HfZrTi2Ge4Si4 (C2) by r2SCAN meta-GGA -> average nearest-neighbor distance around Hf (CN = 10) 2.795 Å, average nearest-neighbor distance around Zr (CN = 10) 2.809 Å